Crystal	Space group	Case	Functional	Calculated band gap [eV]
LiIn2SbTe2	I-4m2	-1.5% biaxial strain in the (110) plane	HSE06 hybrid DFT	1.08
Pt2Hf3SSe9	P3m1	uniaxially strained by +0.5% along [1-100]	HSE06 hybrid DFT	0.73